Relaxed structures from a DFT study of interstitial C near the interface of nitrided SiO2 on 4H-SiC(11-20)

They can include metastable forms and reference structures, such as a clean host or a free molecule. Learned potentials proposed many of the starting structures, and made any amorphous part.

A periodic cell (C137H8N24O120Si214, charge -1, net moment 1 μB), relaxed in HSE06:
503
Lattice="10.6618 10.0772 0 -10.6618 10.0772 0 0.2082 1.0451 27.3764" pbc="T T T"
N -0.297 16.692 0.309
Si -0.671 15.1 0.536
Si 2.668 10.197 0.634
Si -7.947 10.347 0.608
C 2.778 12.127 0.589
C -7.895 12.281 0.595
Si 0.972 2.898 0.671
Si -0.698 5.386 0.712
Si -4.466 7.812 0.717
C -4.349 9.685 0.719
C 6.306 9.698 0.737
Si -2.643 10.472 0.744
Si 1.002 12.775 0.67
Si 0.925 18.018 0.681
Si 4.599 5.303 0.816
Si 0.944 7.826 0.802
Si 6.184 7.824 0.771
N -9.537 9.755 0.844
Si 8.014 10.509 0.774
Si -4.385 12.941 0.815
Si 6.268 12.94 0.812
N 0.935 14.49 0.836
Si 4.585 15.358 0.793
C -0.863 17.841 0.767
N -4.453 4.61 0.918
N 0.887 4.66 0.887
N -6.029 7.03 0.917
N -0.645 7.133 0.928
N 1.024 9.584 0.886
N -2.812 12.211 0.946
N 7.846 12.26 0.945
N -4.445 14.693 0.932
N 4.609 7.048 0.953
Si 0.101 0.253 2.144
C -1.729 4.678 2.146
C -7.015 9.669 2.137
C -1.719 14.701 2.105
Si 1.792 15.325 2.143
C 0.046 2.155 2.153
Si -1.749 2.788 2.206
Si -3.502 5.288 2.214
Si 1.825 5.276 2.237
C -3.458 7.17 2.161
C 7.14 7.185 2.233
Si -7.049 7.753 2.186
Si -1.684 7.789 2.2
C 3.629 9.641 2.171
C -1.699 9.682 2.173
C 8.93 9.833 2.246
Si -5.271 10.339 2.22
Si 0.078 10.276 2.208
Si 5.381 10.344 2.235
C 0.038 12.142 2.175
Si -7.064 12.845 2.228
Si -1.752 12.818 2.21
Si 3.59 12.81 2.22
C 3.572 14.708 2.222
Si -3.479 15.371 2.216
C 1.836 17.225 2.166
Si -1.806 18.029 2.245
C 3.593 4.657 2.254
C 1.876 7.151 2.256
Si 3.645 7.744 2.256
C -5.306 12.226 2.27
C 5.351 12.226 2.275
Si 0.918 2.756 3.732
Si -0.84 5.286 3.743
Si -4.378 7.796 3.732
C -9.724 9.688 3.729
C -4.369 9.687 3.746
Si -7.943 10.294 3.701
Si 2.718 10.29 3.733
C -7.967 12.199 3.738
C 2.69 12.19 3.742
Si 0.913 12.824 3.728
C 0.925 14.72 3.724
Si -0.845 15.368 3.686
C -0.859 17.268 3.728
Si 0.934 17.869 3.695
C 0.935 4.649 3.774
C -4.391 4.675 3.772
Si 4.504 5.28 3.788
C -6.163 7.18 3.755
C -0.833 7.183 3.77
C 4.501 7.175 3.816
Si 0.956 7.785 3.781
Si 6.269 7.807 3.779
C 0.942 9.67 3.772
C 6.281 9.706 3.767
Si -2.592 10.314 3.75
Si 8.056 10.389 3.781
C -2.6 12.211 3.777
C 8.049 12.275 3.792
Si -4.385 12.844 3.78
Si 6.264 12.864 3.786
C -4.367 14.737 3.777
Si 4.477 15.358 3.756
Si 0.058 0.239 5.271
C 0.045 2.137 5.284
Si -1.725 2.779 5.31
C 3.605 4.638 5.308
C -1.725 4.664 5.292
Si -3.504 5.29 5.296
Si 1.828 5.272 5.302
C -3.494 7.181 5.279
C 1.836 7.167 5.316
C 7.17 7.181 5.301
Si -7.06 7.798 5.275
Si -1.718 7.799 5.296
Si 3.608 7.799 5.321
C -7.052 9.688 5.265
C -1.715 9.685 5.293
C 3.608 9.688 5.29
C 8.94 9.699 5.296
Si -5.272 10.315 5.276
Si 0.058 10.315 5.298
Si 5.385 10.325 5.293
C -5.283 12.21 5.3
C 0.049 12.209 5.287
C 5.371 12.22 5.306
Si -7.064 12.826 5.282
Si -1.722 12.842 5.296
Si 3.592 12.833 5.282
C -1.721 14.731 5.261
C 3.592 14.721 5.288
Si -3.493 15.364 5.298
Si 1.814 15.357 5.26
C 1.822 17.252 5.261
Si -1.717 17.882 5.277
Si 0.937 2.755 6.819
C 0.938 4.645 6.836
C -4.395 4.654 6.831
Si -0.833 5.286 6.825
Si 4.497 5.277 6.834
C -6.167 7.176 6.819
C -0.829 7.177 6.833
C 4.503 7.174 6.849
Si -4.39 7.801 6.809
Si 0.945 7.798 6.835
Si 6.279 7.803 6.826
C -9.718 9.687 6.822
C -4.388 9.689 6.817
C 0.944 9.687 6.842
C 6.274 9.693 6.828
Si -7.944 10.316 6.808
Si -2.611 10.322 6.822
Si 2.716 10.321 6.826
Si 8.054 10.323 6.828
C -7.95 12.21 6.826
C -2.617 12.216 6.835
C 2.71 12.213 6.829
C 8.042 12.219 6.842
Si -4.394 12.839 6.827
Si 0.936 12.839 6.818
Si 6.265 12.843 6.831
C -4.388 14.728 6.834
C 0.938 14.726 6.812
Si -0.834 15.362 6.801
Si 4.487 15.358 6.817
C -0.83 17.255 6.816
Si 0.946 17.875 6.799
C -3.495 7.177 8.344
Si -5.279 10.321 8.346
C -1.724 14.727 8.349
Si 1.826 15.358 8.343
C 1.836 17.252 8.34
Si -1.715 17.876 8.348
C 0.048 2.133 8.36
Si -1.728 2.76 8.371
C -1.727 4.649 8.362
C 3.604 4.647 8.367
Si -3.502 5.285 8.357
Si 1.829 5.278 8.362
C 1.839 7.173 8.362
C 7.172 7.176 8.354
Si -7.052 7.8 8.352
Si -1.72 7.8 8.356
Si 3.613 7.8 8.372
C -7.055 9.69 8.355
C -1.721 9.689 8.362
C 3.607 9.691 8.367
C 8.943 9.688 8.364
Si 0.054 10.32 8.374
Si 5.384 10.323 8.354
C -5.285 12.215 8.357
C 0.048 12.213 8.36
C 5.375 12.217 8.361
Si -7.061 12.836 8.363
Si -1.728 12.838 8.365
Si 3.6 12.839 8.364
C 3.602 14.728 8.357
Si -3.497 15.361 8.358
Si 0.057 20.393 8.363
Si 0.93 2.753 9.896
C 0.936 4.642 9.896
C -4.392 4.653 9.893
Si -0.84 5.276 9.895
Si 4.498 5.282 9.893
C -6.153 7.179 9.894
C -0.823 7.171 9.887
C 4.512 7.178 9.907
Si -4.378 7.802 9.875
Si 0.954 7.796 9.889
Si 6.288 7.802 9.882
C -9.715 9.684 9.915
C -4.385 9.69 9.876
C 0.945 9.685 9.924
C 6.278 9.69 9.882
Si -7.941 10.316 9.898
Si -2.609 10.321 9.894
Si 2.72 10.318 9.907
Si 8.055 10.319 9.896
C -7.953 12.211 9.91
C -2.622 12.214 9.906
C 2.708 12.213 9.911
C 8.039 12.213 9.91
Si -4.398 12.841 9.884
Si 0.93 12.833 9.895
Si 6.263 12.842 9.887
C -4.39 14.729 9.894
C 0.937 14.721 9.884
Si -0.838 15.354 9.885
Si 4.496 15.36 9.885
C -0.82 17.248 9.88
Si 0.956 17.872 9.874
C 0.039 2.128 11.432
C -1.741 4.64 11.439
C 3.618 4.656 11.428
Si -3.513 5.286 11.426
Si 1.833 5.267 11.42
C -3.483 7.183 11.403
C 1.852 7.174 11.408
C 7.181 7.182 11.407
Si -7.03 7.799 11.434
Si -1.697 7.8 11.415
Si 3.632 7.799 11.443
C -7.05 9.696 11.444
C -1.722 9.692 11.435
C 8.941 9.691 11.435
Si -5.265 10.324 11.402
Si 5.398 10.324 11.407
C -5.283 12.225 11.414
C 0.039 12.206 11.432
C 5.378 12.225 11.416
Si -7.072 12.841 11.447
Si 3.59 12.843 11.447
C -1.739 14.718 11.432
C 3.617 14.735 11.422
Si 1.833 15.345 11.411
Si -3.511 15.364 11.426
C 1.852 17.252 11.397
Si -1.694 17.876 11.411
Si -1.744 2.746 11.454
C 3.611 9.696 11.451
Si 0.054 10.309 11.47
Si -1.744 12.824 11.451
Si 0.055 20.385 11.464
Si -0.819 5.284 12.943
C -0.77 7.17 12.943
C -4.366 9.692 12.94
C 6.296 9.692 12.943
Si -0.816 15.361 12.937
C -0.768 17.247 12.938
Si 0.999 17.866 12.949
Si 0.888 2.719 12.994
C 0.929 4.623 12.963
Si 4.48 5.288 12.983
C -6.106 7.172 13.001
C 4.558 7.171 13.006
Si -4.34 7.797 12.957
Si 0.998 7.789 12.958
Si 6.323 7.797 12.96
Si -7.956 10.336 12.987
Si -2.589 10.298 12.998
Si 2.706 10.337 12.992
Si 8.073 10.298 12.998
C -7.999 12.22 13.026
C -2.644 12.204 13.028
C 2.663 12.221 13.027
C 8.017 12.203 13.03
Si -4.413 12.847 12.964
Si 0.887 12.797 12.994
Si 6.248 12.847 12.966
C -4.396 14.737 13.003
C 0.93 14.701 12.956
C 6.264 14.738 13.003
Si 4.479 15.366 12.978
C 0.951 9.677 13.07
C 0.952 19.754 13.066
N 2.018 7.104 14.22
N -5.441 12.217 14.238
N 5.219 12.218 14.239
N 2.017 17.181 14.212
N -0.09 2.003 14.305
N 3.489 4.624 14.294
N -3.334 7.137 14.252
N -1.649 9.577 14.335
N 9.014 9.576 14.333
N -0.09 12.08 14.306
N 3.489 14.702 14.291
N -3.33 17.215 14.253
Si -3.419 5.382 14.444
Si 1.881 5.371 14.389
Si -1.724 7.815 14.415
Si -5.317 10.456 14.353
Si 5.345 10.457 14.355
Si 1.882 15.449 14.382
Si -3.415 15.46 14.442
Si -1.72 17.892 14.411
Si -1.67 2.766 14.518
C -1.664 4.669 14.529
Si -7.074 7.822 14.458
Si 3.589 7.821 14.462
C -7.013 9.687 14.462
C 3.65 9.687 14.467
Si -1.669 12.844 14.515
Si -7.02 12.95 14.45
Si 3.64 12.952 14.45
C -1.661 14.747 14.524
Si -0.063 20.408 14.55
Si -0.063 10.33 14.553
H -7.522 10.042 15.367
H 3.142 10.042 15.373
O -4.329 10.11 15.572
O 6.337 10.118 15.574
O 0.917 5.161 15.706
O -1.02 7.109 15.726
O 0.92 15.237 15.7
O -1.015 17.188 15.721
O -4.202 4.939 15.788
H -2.244 12.356 15.786
H 8.419 12.353 15.789
O -4.194 15.021 15.788
Si -0.681 5.503 15.894
O -6.498 7.327 15.894
O 4.171 7.321 15.893
Si -0.678 15.58 15.889
O -7.51 12.6 15.981
O 3.146 12.602 15.98
O 0.445 9.909 16.075
O 0.439 19.994 16.074
O 4.163 4.675 17.107
O 4.152 14.753 17.108
Si -4.28 10.001 17.152
Si 6.379 10.009 17.154
Si -4.92 15.127 17.206
Si 5.732 15.125 17.205
O -1.112 5.061 17.389
Si -6.04 7.59 17.416
Si 4.626 7.589 17.414
Si -7.314 13.392 17.397
Si 3.334 13.394 17.398
O -1.112 15.139 17.382
O -5.543 9.114 17.613
O 5.118 9.114 17.607
O -2.913 9.302 17.581
O 7.747 9.319 17.589
O -4.836 6.561 17.745
Si 0.534 9.964 17.71
Si 0.532 20.046 17.707
O 5.83 6.562 17.75
O -4.241 11.475 17.758
O 6.405 11.481 17.764
O 0.433 1.433 18.144
O 1.922 3.568 18.079
O 0.406 11.506 18.138
O 1.905 13.637 18.078
O -4.245 14.07 18.214
O 6.403 14.073 18.22
O -8.726 9.39 18.259
O 1.95 9.418 18.273
O 3.418 7.324 18.448
O -0.596 9.137 18.538
O -6.422 12.575 18.482
O 4.223 12.579 18.488
O 3.42 17.393 18.456
O -0.601 19.234 18.543
Si -4.816 12.639 18.687
Si 5.829 12.643 18.694
Si 0.967 2.663 19.021
Si -0.777 5.02 18.966
Si -2.145 9.258 18.993
Si 8.515 9.282 19.001
Si 0.945 12.733 19.016
Si -0.791 15.094 18.962
O 0.44 6.041 19.299
Si -7.934 8.476 19.339
Si 2.749 8.491 19.34
O 0.434 16.101 19.309
O -0.33 3.536 19.415
O -0.352 13.607 19.409
O -2.769 8.001 19.789
O -2.764 18.102 19.799
O -2.031 5.481 19.886
O -2.404 10.567 19.916
O 8.26 10.594 19.921
O -2.049 15.569 19.869
O -6.746 9.29 20.06
O 3.96 9.268 20.069
O -4.332 12.412 20.192
O 6.307 12.415 20.201
O -8.843 12.272 20.304
O 1.793 12.252 20.299
O 1.789 7.894 20.496
O 1.78 17.947 20.502
Si 0.659 6.776 20.729
Si 0.653 16.827 20.744
Si -2.223 6.843 20.761
Si -2.233 16.925 20.755
Si -3.459 11.267 20.931
Si 7.213 11.297 20.943
O -0.76 7.393 21.214
O -0.765 17.446 21.227
O -4.539 10.151 21.402
O 6.156 10.163 21.439
Si -6.114 9.766 21.461
Si 4.58 9.77 21.47
O -6.945 11.088 21.837
O 3.751 11.105 21.797
Si -8.309 11.931 21.777
Si 2.36 11.902 21.757
O 1.027 5.699 21.878
O 1.022 15.743 21.89
O -3.177 6.578 22.023
O -3.213 16.672 22
O -2.609 11.989 22.101
O 8.072 12.061 22.079
O -6.296 8.566 22.521
O 1.205 11.028 22.49
O -9.509 11.118 22.508
O 4.354 8.605 22.558
O 2.693 13.219 22.638
O -0.969 14.109 22.603
O -0.953 4.11 22.699
O -7.952 13.248 22.654
O -3.668 14.253 22.84
Si -2.348 13.314 23.001
O 7.04 14.282 23.003
Si -2.306 3.249 23.058
Si 0.171 15.158 23.145
Si 0.203 5.171 23.174
Si -3.854 15.82 23.237
Si -3.781 5.791 23.32
O 5.28 6.28 23.494
O -5.308 6.325 23.588
Si -5.625 7.921 23.837
Si 4.958 7.855 23.852
O -0.453 6.388 23.979
O -4.139 8.515 23.997
O -0.542 16.329 23.958
O 6.427 8.44 24.122
Si 1.043 10.828 24.088
Si -9.578 10.889 24.112
Si 2.357 3.439 24.213
O 1.276 4.618 24.23
Si 2.348 13.445 24.203
O 1.205 14.565 24.223
O -0.511 10.757 24.449
O -8.54 9.732 24.487
O 8.619 12.746 24.543
O -2.112 12.856 24.541
O 1.895 9.556 24.557
O 10.234 10.63 24.557
O -3.035 15.936 24.627
O -2.919 6.001 24.681
O 1.707 12.103 24.824
O -9.043 12.229 24.84
O -3.082 10.519 25.03
Si -1.516 6.671 25.143
O 3.997 8.191 25.124
O -1.72 8.271 25.111
O -6.475 8.38 25.14
O 7.675 10.377 25.053
O 3.614 13.817 25.112
O -7.028 13.858 25.117
Si -1.606 16.503 25.148
Si -3.185 8.931 25.21
Si 8.954 11.331 25.242
Si -1.765 11.427 25.203
O -1.786 18.106 25.206
Si 7.471 8.804 25.28
Si 2.851 9.134 25.791
Si -7.617 9.364 25.767
O -1.209 15.703 26.505
O -1.083 6.119 26.597
O -3.759 8.409 26.618
O 3.405 10.439 26.642
O -7.102 10.707 26.587
Si 4.059 14.048 26.647
Si -6.59 14.115 26.65
O 6.856 8.36 26.69
H 0.458 3.64 26.801
O 1.888 8.342 26.823
O -1.495 11.42 26.787
O 9.159 11.47 26.82
H 0.472 13.457 26.824
O 2.13 18.671 26.806
O 4.144 5.664 26.864
O 5.614 13.548 26.854
O -5.045 13.58 26.855
O 4.117 15.673 26.868
H -4.685 11.087 27.213
H 5.976 11.084 27.221

A periodic cell (C137H8N24O120Si214, charge -2), relaxed in HSE06:
503
Lattice="10.6618 10.0772 0 -10.6618 10.0772 0 0.2082 1.0451 27.3764" pbc="T T T"
N -2.018 18.058 0.23
Si 6.937 7.871 0.579
Si 2.655 10.232 0.62
Si -8.01 10.285 0.625
C -7.924 12.221 0.599
C 2.727 12.202 0.58
Si 0.966 2.897 0.674
Si -0.698 5.393 0.714
Si -4.47 7.813 0.732
C -4.359 9.684 0.726
C 6.449 9.697 0.708
Si 8.125 10.494 0.729
Si 0.947 12.948 0.659
Si -0.765 15.443 0.658
C -0.818 17.324 0.739
Si 0.897 17.989 0.729
Si 4.58 5.327 0.804
Si 0.954 7.835 0.806
Si -2.651 10.481 0.752
Si -4.399 12.94 0.821
Si 6.287 12.922 0.809
Si 4.59 15.357 0.802
N -4.451 4.606 0.922
N 0.882 4.656 0.885
N -6.039 7.033 0.926
N 4.548 6.983 0.926
N -0.647 7.14 0.924
N 1.018 9.601 0.878
N -9.628 9.671 0.87
N -2.818 12.216 0.947
N -4.452 14.672 0.938
N 0.848 14.706 0.855
N 7.876 12.269 0.953
C 3.65 9.647 2.127
C -7.041 9.656 2.148
C -1.74 14.717 2.141
Si 0.098 0.264 2.21
C 0.057 2.154 2.167
Si -1.744 2.792 2.208
C -1.723 4.684 2.154
Si -3.498 5.284 2.216
Si 1.835 5.282 2.23
C -3.457 7.171 2.168
Si -7.049 7.748 2.204
Si 3.692 7.713 2.167
Si -1.677 7.796 2.199
C -1.695 9.696 2.173
Si -5.286 10.336 2.223
Si 0.085 10.309 2.188
Si 5.433 10.292 2.169
C 0.039 12.194 2.153
Si -7.078 12.824 2.235
Si -1.755 12.847 2.202
Si 3.592 12.808 2.211
C 3.568 14.714 2.229
Si -3.507 15.357 2.235
Si 1.79 15.35 2.191
C 1.821 17.233 2.197
Si -1.717 17.953 2.199
C 3.577 4.613 2.256
C 7.2 7.132 2.283
C 1.873 7.157 2.258
C 9.001 9.792 2.251
C -5.317 12.211 2.278
C 5.356 12.202 2.254
Si 0.924 2.761 3.743
Si -0.836 5.291 3.744
Si -4.375 7.794 3.737
Si 6.275 7.786 3.745
C -4.374 9.683 3.748
C 6.3 9.689 3.746
Si -7.939 10.292 3.73
Si -2.592 10.321 3.746
Si 2.742 10.284 3.699
C 2.694 12.189 3.736
Si 0.919 12.829 3.726
Si -0.853 15.375 3.722
C -4.388 4.663 3.772
C 0.934 4.651 3.776
Si 4.49 5.276 3.768
C -6.163 7.173 3.767
C -0.832 7.189 3.773
C 4.502 7.172 3.797
Si 0.963 7.792 3.766
C -9.708 9.686 3.767
C 0.949 9.685 3.756
Si 8.078 10.356 3.764
C -7.969 12.185 3.757
C -2.603 12.216 3.775
C 8.058 12.254 3.788
Si -4.395 12.84 3.784
Si 6.268 12.84 3.768
C -4.387 14.719 3.793
C 0.926 14.721 3.752
Si 4.482 15.35 3.763
C -0.829 17.267 3.788
Si 0.936 17.869 3.753
Si 0.058 0.239 5.292
C 0.046 2.136 5.294
Si -1.725 2.77 5.307
C 3.601 4.638 5.311
C -1.726 4.659 5.292
Si -3.503 5.282 5.294
Si 1.829 5.276 5.298
C -3.493 7.176 5.284
C 1.837 7.171 5.31
C 7.169 7.177 5.305
Si -7.049 7.793 5.293
Si -1.716 7.8 5.293
Si 3.617 7.794 5.295
C -7.043 9.681 5.282
C -1.714 9.687 5.29
C 3.616 9.685 5.274
C 8.945 9.694 5.307
Si -5.268 10.313 5.283
Si 0.066 10.317 5.285
Si 5.397 10.312 5.266
C -5.285 12.203 5.311
C 0.048 12.21 5.285
C 5.377 12.211 5.299
Si -7.064 12.828 5.287
Si -1.725 12.841 5.295
Si 3.597 12.824 5.274
C -1.728 14.727 5.282
C 3.597 14.715 5.296
Si -3.503 15.364 5.299
Si 1.819 15.352 5.279
C 1.842 17.247 5.291
Si -1.718 17.877 5.294
Si 0.937 2.757 6.823
C -4.392 4.649 6.833
C 0.938 4.646 6.838
Si -0.833 5.283 6.823
Si 4.495 5.278 6.83
C -6.158 7.171 6.833
C -0.828 7.176 6.833
C 4.502 7.173 6.845
Si -4.384 7.797 6.814
Si 0.949 7.798 6.826
Si 6.279 7.798 6.819
C -9.714 9.685 6.838
C -4.382 9.684 6.823
C 0.947 9.687 6.835
C 6.275 9.689 6.822
Si -7.942 10.315 6.818
Si -2.607 10.321 6.82
Si 2.723 10.316 6.809
Si 8.053 10.319 6.827
C -7.95 12.208 6.835
C -2.616 12.213 6.839
C 2.712 12.21 6.825
C 8.043 12.216 6.845
Si -4.394 12.839 6.829
Si 0.938 12.835 6.815
Si 6.266 12.836 6.823
C -4.391 14.725 6.842
C 0.937 14.723 6.825
Si -0.837 15.361 6.812
Si 4.492 15.352 6.822
C -0.828 17.253 6.839
Si 0.946 17.872 6.817
C -3.491 7.174 8.349
Si -5.276 10.32 8.348
Si 5.385 10.32 8.344
C 0.048 2.132 8.366
Si -1.728 2.758 8.37
C -1.726 4.647 8.365
C 3.604 4.647 8.371
Si -3.5 5.281 8.356
Si 1.829 5.278 8.36
C 1.839 7.173 8.361
C 7.171 7.175 8.359
Si -7.048 7.797 8.36
Si -1.716 7.798 8.355
Si 3.614 7.798 8.364
C -7.052 9.687 8.364
C -1.718 9.687 8.363
C 3.608 9.689 8.362
C 8.943 9.687 8.371
Si 0.058 10.318 8.367
C -5.285 12.212 8.363
C 0.049 12.211 8.36
C 5.375 12.214 8.359
Si -7.06 12.836 8.366
Si -1.727 12.837 8.365
Si 3.601 12.835 8.359
C -1.725 14.724 8.361
C 3.603 14.724 8.362
Si -3.499 15.36 8.36
Si 1.827 15.355 8.351
C 1.84 17.249 8.354
Si -1.716 17.874 8.358
Si 0.056 20.393 8.371
Si 0.93 2.753 9.899
C 0.936 4.642 9.899
C -4.391 4.651 9.895
Si -0.839 5.275 9.895
Si 4.498 5.282 9.892
C -6.15 7.177 9.901
C -0.821 7.17 9.889
C 4.511 7.178 9.907
Si -4.375 7.8 9.876
Si 0.956 7.795 9.886
Si 6.287 7.801 9.881
C -9.715 9.684 9.924
C -4.383 9.688 9.88
C 0.946 9.685 9.922
C 6.277 9.689 9.88
Si -7.94 10.315 9.903
Si -2.607 10.32 9.892
Si 2.722 10.316 9.9
Si 8.054 10.319 9.897
C -7.953 12.211 9.915
C -2.622 12.213 9.909
C 2.708 12.212 9.91
C 8.039 12.213 9.914
Si -4.398 12.841 9.886
Si 0.93 12.831 9.893
Si 6.263 12.84 9.883
C -4.391 14.729 9.9
C 0.937 14.72 9.892
Si -0.839 15.353 9.891
Si 4.497 15.358 9.886
C -0.82 17.247 9.892
Si 0.956 17.871 9.882
C 0.038 2.128 11.437
C -1.74 4.64 11.442
C 3.617 4.656 11.431
Si -3.512 5.285 11.425
Si 1.832 5.267 11.42
C -3.482 7.182 11.406
C 1.852 7.174 11.409
C 7.18 7.182 11.412
Si -7.03 7.798 11.437
Si -1.696 7.799 11.414
Si 3.632 7.799 11.441
C -7.05 9.695 11.45
C -1.722 9.691 11.435
C 3.611 9.696 11.449
C 8.94 9.691 11.44
Si -5.264 10.324 11.404
Si 5.397 10.323 11.403
C -5.283 12.225 11.418
C 0.038 12.206 11.432
C 5.378 12.225 11.416
Si -7.072 12.842 11.448
Si 3.59 12.842 11.444
C -1.74 14.718 11.439
C 3.617 14.734 11.425
Si 1.833 15.345 11.414
Si -3.512 15.364 11.429
C 1.853 17.251 11.406
Si -1.696 17.877 11.416
Si -1.745 2.745 11.455
Si 0.055 10.309 11.465
Si -1.745 12.824 11.451
Si 0.055 20.385 11.469
Si -0.819 5.284 12.944
C -0.769 7.17 12.944
C -4.367 9.692 12.943
C 6.295 9.693 12.943
Si -0.818 15.361 12.941
C -0.769 17.247 12.945
Si 0.887 2.719 12.997
C 0.928 4.624 12.965
Si 4.479 5.289 12.984
C -6.105 7.171 13.004
C 4.557 7.172 13.008
Si -4.34 7.797 12.957
Si 0.998 7.789 12.956
Si 6.322 7.797 12.961
Si -7.956 10.337 12.99
Si -2.59 10.299 12.996
Si 2.705 10.337 12.989
Si 8.072 10.298 13
C -8 12.221 13.03
C -2.646 12.204 13.03
C 2.661 12.221 13.026
C 8.016 12.204 13.034
Si -4.414 12.847 12.966
Si 0.887 12.797 12.992
Si 6.247 12.847 12.964
C -4.397 14.738 13.008
C 0.929 14.701 12.96
C 6.264 14.738 13.003
Si 4.48 15.366 12.979
Si 0.999 17.866 12.955
C 0.95 9.678 13.069
C 0.951 19.755 13.072
N 2.016 7.106 14.221
N -5.442 12.218 14.242
N 5.217 12.22 14.239
N 2.018 17.182 14.218
N -0.091 2.004 14.31
N 3.488 4.625 14.297
N -3.333 7.139 14.253
N -1.651 9.578 14.332
N 9.013 9.578 14.338
N -0.091 12.082 14.304
N 3.488 14.703 14.292
N -3.333 17.216 14.259
Si -3.419 5.384 14.442
Si 1.881 5.373 14.389
Si -1.723 7.817 14.412
Si -5.317 10.457 14.354
Si 5.343 10.459 14.351
Si 3.638 12.953 14.448
Si 1.881 15.45 14.384
Si -3.417 15.46 14.446
Si -1.721 17.893 14.415
Si -1.671 2.767 14.52
C -1.664 4.671 14.533
Si -7.073 7.822 14.459
Si 3.588 7.823 14.462
C -7.013 9.687 14.465
C 3.648 9.688 14.466
Si -0.067 10.333 14.546
Si -1.67 12.845 14.516
Si -7.022 12.952 14.452
C -1.662 14.747 14.528
Si -0.063 20.408 14.553
H -7.521 10.042 15.37
H 3.14 10.044 15.371
O -4.329 10.115 15.576
O 6.338 10.121 15.568
O 0.917 5.164 15.708
O -1.02 7.114 15.726
O 0.919 15.239 15.703
O -1.017 17.189 15.727
O -4.207 4.948 15.785
H -2.242 12.355 15.788
H 8.419 12.356 15.792
O -4.194 15.018 15.794
Si -0.681 5.508 15.897
O -6.496 7.329 15.895
O 4.167 7.325 15.896
Si -0.679 15.582 15.892
O -7.514 12.604 15.983
O 3.14 12.609 15.978
O 0.43 9.918 16.07
O 0.442 19.995 16.078
O 4.158 4.68 17.109
Si 6.384 10.015 17.147
O 4.148 14.762 17.106
Si -4.285 10.012 17.155
Si -4.925 15.128 17.209
Si 5.727 15.133 17.201
O -1.108 5.076 17.396
Si -6.042 7.596 17.417
Si 4.628 7.595 17.416
Si -7.323 13.399 17.398
Si 3.33 13.402 17.394
O -1.111 15.143 17.387
O -5.546 9.12 17.613
O 5.127 9.117 17.603
O -2.917 9.324 17.593
O 7.755 9.328 17.578
O -4.838 6.567 17.748
Si 0.525 9.977 17.702
Si 0.532 20.051 17.712
O 5.829 6.564 17.75
O -4.257 11.486 17.76
O 6.404 11.488 17.753
O 0.424 1.44 18.143
O 1.911 3.574 18.078
O 0.413 11.519 18.134
O 1.904 13.65 18.079
O 1.939 9.412 18.238
O -4.256 14.075 18.225
O 6.402 14.078 18.21
O -8.723 9.406 18.271
O 3.424 7.335 18.457
O -0.602 9.162 18.545
O -6.437 12.582 18.488
O 4.221 12.585 18.478
O 3.415 17.401 18.453
O -0.599 19.236 18.545
Si -4.832 12.644 18.697
Si 5.826 12.649 18.684
Si 0.957 2.67 19.022
Si -0.779 5.032 18.975
Si -2.148 9.284 19.005
Si 8.514 9.285 18.996
Si 0.947 12.745 19.019
Si -0.789 15.103 18.967
O 0.445 6.04 19.319
Si -7.929 8.484 19.344
Si 2.739 8.512 19.326
O 0.438 16.108 19.311
O -0.34 3.542 19.415
O -0.353 13.614 19.412
O -2.766 8.023 19.796
O -2.771 18.104 19.785
O -2.037 5.502 19.886
O -2.409 10.591 19.931
O 8.252 10.598 19.91
O -2.047 15.579 19.872
O 3.928 9.337 20.028
O -6.73 9.282 20.065
O -4.356 12.412 20.202
O 6.306 12.429 20.188
O -8.851 12.275 20.302
O 1.792 12.267 20.302
O 1.782 7.917 20.485
O 1.784 17.953 20.504
Si 0.668 6.79 20.742
Si 0.65 16.839 20.746
Si -2.222 6.862 20.766
Si -2.235 16.939 20.755
Si 7.201 11.302 20.931
Si -3.466 11.285 20.951
O -0.756 7.402 21.22
O -0.767 17.471 21.213
Si 4.552 9.793 21.446
O -4.531 10.153 21.424
O 6.132 10.174 21.404
Si -6.109 9.768 21.471
O -6.931 11.102 21.818
O 3.743 11.133 21.805
Si -8.309 11.923 21.772
Si 2.349 11.923 21.768
O 1.052 5.732 21.902
O 1.006 15.759 21.896
O -3.185 6.619 22.024
O -3.205 16.684 22.001
O -2.625 12.032 22.11
O 8.068 12.073 22.054
O -6.325 8.58 22.537
O 4.288 8.594 22.484
O -9.487 11.072 22.489
O 1.19 11.053 22.493
O -0.958 4.145 22.62
O 2.673 13.244 22.646
O -0.992 14.157 22.646
O -7.969 13.237 22.652
O -3.689 14.287 22.876
O 7.033 14.305 22.94
Si -2.305 3.281 23.008
Si -2.368 13.35 23.031
Si 0.2 5.17 23.169
Si 0.16 15.204 23.172
Si -3.795 5.801 23.302
Si -3.849 15.864 23.26
O 5.3 6.347 23.514
O -5.33 6.317 23.561
Si 4.944 7.929 23.811
Si -5.681 7.897 23.85
O -0.462 6.372 23.99
O -4.215 8.521 24.044
O 6.38 8.626 23.958
O -0.517 16.399 23.974
Si -9.615 10.853 24.092
Si 1.023 10.851 24.095
Si 2.342 3.403 24.218
O 1.239 4.563 24.229
Si 2.331 13.473 24.214
O 1.206 14.611 24.236
O -0.537 10.771 24.436
O -8.656 9.641 24.511
O 10.178 10.67 24.485
O 8.643 12.829 24.497
O 1.878 9.59 24.562
O -2.139 12.864 24.561
O -3.006 15.98 24.634
O -2.939 5.994 24.668
O 1.66 12.144 24.827
O -9.027 12.167 24.826
O -3.101 10.517 25.025
O -1.867 18.262 24.951
Si -1.537 6.664 25.142
O 3.976 8.24 25.073
O -6.586 8.281 25.141
O -1.755 8.262 25.082
O 7.622 10.527 25.07
O -7.044 13.811 25.124
O 3.606 13.836 25.112
Si -1.622 16.687 25.107
Si -3.213 8.931 25.219
Si 7.388 8.937 25.182
Si -1.786 11.428 25.206
Si 8.95 11.416 25.226
Si -7.741 9.238 25.784
Si 2.854 9.168 25.793
O 6.6 8.412 26.478
O -1.105 6.131 26.602
O -3.764 8.406 26.634
O 3.378 10.503 26.611
O -7.22 10.563 26.625
Si 4.055 14.068 26.65
O -1.186 16.119 26.555
Si -6.599 14.074 26.661
H 0.443 3.638 26.81
O 1.878 8.373 26.81
O -1.512 11.415 26.787
O 9.27 11.67 26.766
H 0.42 13.66 26.802
O 1.97 18.523 26.802
O 4.128 5.604 26.873
O -5.056 13.531 26.868
O 5.607 13.56 26.852
O 4.12 15.697 26.864
H 6.103 10.999 27.177
H -4.692 11.086 27.219
